| Crystal | Symmetry | Functional | Result |
|---|---|---|---|
| Nb₂V₄Co₃N₃ | C2/c | r2SCAN meta-GGA | Nb 4d orbital occupancy per atom 4.1; centre of gravity of the occupied Nb 4d states with respect to the Fermi energy -2.69 eV; V 3d orbital occupancy per atom 3.7; centre of gravity of the occupied V 3d states with respect to the Fermi energy -2.84 eV; Co 3d orbital occupancy per atom 7.7; centre of gravity of the occupied Co 3d states with respect to the Fermi energy -2.67 eV |
| NaCl5 | Cm | r2SCAN+rVV10 | Cl 3p orbital occupancy per atom 5.1; chlorine 3p band centre (filled states only, valence band top at zero) -2.31 eV |
| Ti₃PdC | Cmcm | r2SCAN meta-GGA | Ti 3d orbital occupancy per atom 2.8; centre of gravity of the occupied Ti 3d states with respect to the Fermi energy -1.95 eV; Pd 4d orbital occupancy per atom 9.2; centre of gravity of the occupied Pd 4d states with respect to the Fermi energy -3.88 eV; C 2p orbital occupancy per atom 3.4; centre of gravity of the occupied C 2p states with respect to the Fermi energy -3.46 eV |
| Hf₃Fe₂In₃ | P6̄2m | r2SCAN meta-GGA | In 5p orbital occupancy per atom 2.3; centre of gravity of the occupied In 5p states with respect to the Fermi energy -3.14 eV |
| CaBiFe₂O₆ | I4mm | r2SCAN+U | O 2p orbital occupancy per atom 5.1; centre of gravity of the occupied O 2p states with respect to the Fermi energy -2.83 eV |
| Y₆MnSn₂ | P6̄2m | r2SCAN meta-GGA | Sn 5p orbital occupancy per atom 3.3; centre of gravity of the occupied Sn 5p states with respect to the Fermi energy -1.85 eV |
| ordered Mg₂PdIn₀.₅Al₀.₅ | P6̄m2 | r2SCAN meta-GGA | Al 3p orbital occupancy per atom 2.9; centre of gravity of the occupied Al 3p states with respect to the Fermi energy -2.51 eV |
| Ir2GeAs | Pmc21 | r2SCAN meta-GGA | As 4s orbital occupancy per atom 1.6; centre of gravity of the occupied As 4s states with respect to the Fermi energy -12.52 eV; As 4p orbital occupancy per atom 3.3; centre of gravity of the occupied As 4p states with respect to the Fermi energy -5.27 eV |
| Ce₂Te₄O₁₁Cl₂ | P1̄ | r2SCAN meta-GGA | Te 5p orbital occupancy per atom 1.9; tellurium 5p band centre (filled states only, valence band top at zero) -4.06 eV; Cl 3p orbital occupancy per atom 5.6; chlorine 3p band centre (filled states only, valence band top at zero) -1.02 eV; O 2p orbital occupancy per atom 4.8; oxygen 2p band centre (filled states only, valence band top at zero) -2.43 eV |
| Mn₃Al | I4/mmm | r2SCAN meta-GGA | Mn 3d orbital occupancy per atom 5.7; centre of gravity of the occupied Mn 3d states with respect to the Fermi energy -2.77 eV; Al 3p orbital occupancy per atom 2.8; centre of gravity of the occupied Al 3p states with respect to the Fermi energy -3.31 eV |
| Ba₂AgAu₃Bi₄ | P4̄m2 | r2SCAN+rVV10 | Ba 5p orbital occupancy per atom 6.0; centre of gravity of the occupied Ba 5p states with respect to the Fermi energy -14.12 eV; Ag 4d orbital occupancy per atom 9.9; centre of gravity of the occupied Ag 4d states with respect to the Fermi energy -4.92 eV; Au 5d orbital occupancy per atom 9.7; centre of gravity of the occupied Au 5d states with respect to the Fermi energy -4.72 eV |
| C₁₄H₁₄CdN₄S₂ | P2₁/c | r2SCAN+rVV10 | Cd 4d orbital occupancy per atom 10; cadmium 4d band centre (filled states only, valence band top at zero) -6.68 eV; C 2p orbital occupancy per atom 2.7; carbon 2p band centre (filled states only, valence band top at zero) -4.56 eV; N 2p orbital occupancy per atom 3.7; nitrogen 2p band centre (filled states only, valence band top at zero) -3.61 eV |
| VMoO5 | Cm | r2SCAN+U | V 3d orbital occupancy per atom 3.0; vanadium 3d band centre (filled states only, valence band top at zero) -3.50 eV; Mo 4d orbital occupancy per atom 3.3; molybdenum 4d band centre (filled states only, valence band top at zero) -5.84 eV; O 2p orbital occupancy per atom 4.7; oxygen 2p band centre (filled states only, valence band top at zero) -4.05 eV |
| LaPd₂Sb₂ | P4/nmm | r2SCAN meta-GGA | La 5d orbital occupancy per atom 2.1; centre of gravity of the occupied La 5d states with respect to the Fermi energy -2.45 eV; La 4f orbital occupancy per atom 0.2; centre of gravity of the occupied La 4f states with respect to the Fermi energy -1.70 eV; Pd 4d orbital occupancy per atom 9.3; centre of gravity of the occupied Pd 4d states with respect to the Fermi energy -3.52 eV |
| LaAg₂As₂ | I4/mmm | r2SCAN meta-GGA | La 5d orbital occupancy per atom 2.0; La 4f orbital occupancy per atom 0.2; centre of gravity of the occupied La 4f states with respect to the Fermi energy -1.51 eV; Ag 4d orbital occupancy per atom 9.8; centre of gravity of the occupied Ag 4d states with respect to the Fermi energy -4.94 eV; As 4s orbital occupancy per atom 1.7 |
| Al₄GeO₈ | C2/m | r2SCAN meta-GGA | O 2p orbital occupancy per atom 5.1; oxygen 2p band centre (filled states only, valence band top at zero) -2.93 eV |
| ScAg₃Zn₈ | P3m1 | r2SCAN meta-GGA | Sc 3d orbital occupancy per atom 2.3; centre of gravity of the occupied Sc 3d states with respect to the Fermi energy -2.08 eV; Ag 4d orbital occupancy per atom 9.9; centre of gravity of the occupied Ag 4d states with respect to the Fermi energy -5.20 eV; Zn 3d orbital occupancy per atom 10; centre of gravity of the occupied Zn 3d states with respect to the Fermi energy -8.01 eV |
| Cs₂TeS₂ | Cmc2₁ | r2SCAN+rVV10 | Cs 5p orbital occupancy per atom 6.0; cesium 5p band centre (filled states only, valence band top at zero) -8.42 eV; Te 5s orbital occupancy per atom 1.8; tellurium 5s band centre (filled states only, valence band top at zero) -11.21 eV; Te 5p orbital occupancy per atom 3.9; S 3p orbital occupancy per atom 4.9 |
| MnFeGe | Pnma | r2SCAN meta-GGA | Mn 3d orbital occupancy per atom 5.8; centre of gravity of the occupied Mn 3d states with respect to the Fermi energy -2.56 eV; Fe 3d orbital occupancy per atom 6.8; centre of gravity of the occupied Fe 3d states with respect to the Fermi energy -2.49 eV; Ge 4s orbital occupancy per atom 1.5; centre of gravity of the occupied Ge 4s states with respect to the Fermi energy -9.77 eV |
| Zr₂Co₃Ge | R3̄m | r2SCAN meta-GGA | Zr 4d orbital occupancy per atom 3.2; centre of gravity of the occupied Zr 4d states with respect to the Fermi energy -2.38 eV; Co 3d orbital occupancy per atom 7.9; centre of gravity of the occupied Co 3d states with respect to the Fermi energy -1.76 eV; Ge 4s orbital occupancy per atom 1.3; centre of gravity of the occupied Ge 4s states with respect to the Fermi energy -9.87 eV |
| Ba2AuZn4Al3 | P-4m2 | r2SCAN meta-GGA | Ba 5p orbital occupancy per atom 6.0; centre of gravity of the occupied Ba 5p states with respect to the Fermi energy -13.36 eV; Au 5d orbital occupancy per atom 9.8; centre of gravity of the occupied Au 5d states with respect to the Fermi energy -4.70 eV; Zn 3d orbital occupancy per atom 10; centre of gravity of the occupied Zn 3d states with respect to the Fermi energy -7.34 eV |
| Hf₂Ta₅Fe₆ | R3̄m | r2SCAN meta-GGA | Hf 5d orbital occupancy per atom 3.2; centre of gravity of the occupied Hf 5d states with respect to the Fermi energy -2.19 eV; Ta 5d orbital occupancy per atom 4.1; centre of gravity of the occupied Ta 5d states with respect to the Fermi energy -2.25 eV; Fe 3d orbital occupancy per atom 6.7; centre of gravity of the occupied Fe 3d states with respect to the Fermi energy -2.51 eV |
| ErCrO₄(OH) | P2₁/c | r2SCAN meta-GGA | H 1s orbital occupancy per atom 0.3; hydrogen 1s band centre (filled states only, valence band top at zero) -5.16 eV |
| Sr₆InCr(BO₃)₆ | R3̄ | r2SCAN+U | B 2p orbital occupancy per atom 1.0; boron 2p band centre (filled states only, valence band top at zero) -4.61 eV; O 2p orbital occupancy per atom 5.1; oxygen 2p band centre (filled states only, valence band top at zero) -2.91 eV |
| FeNiGaAl | F4̄3m | r2SCAN meta-GGA | Fe 3d orbital occupancy per atom 7.0; centre of gravity of the occupied Fe 3d states with respect to the Fermi energy -1.75 eV; Ni 3d orbital occupancy per atom 8.9; centre of gravity of the occupied Ni 3d states with respect to the Fermi energy -2.19 eV; Ga 4s orbital occupancy per atom 1.1; centre of gravity of the occupied Ga 4s states with respect to the Fermi energy -7.73 eV |
| CsAu₂UI₈ | C2/m | r2SCAN+rVV10 | Cs 5p orbital occupancy per atom 6.0; cesium 5p band centre (filled states only, valence band top at zero) -7.70 eV; Au 5d orbital occupancy per atom 9.7; gold 5d band centre (filled states only, valence band top at zero) -2.61 eV; U 6d orbital occupancy per atom 2.7; U 5f orbital occupancy per atom 2.9 |
| C10H15N3O5 | P21 | r2SCAN+rVV10 | N 2p orbital occupancy per atom 3.6; nitrogen 2p band centre (filled states only, valence band top at zero) -4.81 eV |
| Ir₂CuSi | Fm3̄m | r2SCAN meta-GGA | Ir 5d orbital occupancy per atom 8.2; centre of gravity of the occupied Ir 5d states with respect to the Fermi energy -3.54 eV; Cu 3d orbital occupancy per atom 9.7; centre of gravity of the occupied Cu 3d states with respect to the Fermi energy -2.84 eV; Si 3p orbital occupancy per atom 2.8; centre of gravity of the occupied Si 3p states with respect to the Fermi energy -5.63 eV |
| CaAgZnCl5 | C2/c | r2SCAN+rVV10 | Ag 4d orbital occupancy per atom 9.9; silver 4d band centre (filled states only, valence band top at zero) -1.23 eV; Zn 3d orbital occupancy per atom 10; zinc 3d band centre (filled states only, valence band top at zero) -5.53 eV; Cl 3p orbital occupancy per atom 5.7; chlorine 3p band centre (filled states only, valence band top at zero) -2.10 eV |
| Ag8Zn2Sn | P2/m | r2SCAN meta-GGA | Sn 5p orbital occupancy per atom 3.3; centre of gravity of the occupied Sn 5p states with respect to the Fermi energy -3.03 eV |
| PtCu₄Ga | P3̄m1 | r2SCAN meta-GGA | Ga 4p orbital occupancy per atom 2.8; centre of gravity of the occupied Ga 4p states with respect to the Fermi energy -4.24 eV |
| CsMgUF₆ | Imma | r2SCAN+U | Cs 5p orbital occupancy per atom 5.9; cesium 5p band centre (filled states only, valence band top at zero) -9.41 eV; U 6d orbital occupancy per atom 0.9; uranium 6d band centre (filled states only, valence band top at zero) -7.26 eV; U 5f orbital occupancy per atom 3.2; uranium 5f band centre (filled states only, valence band top at zero) -0.11 eV |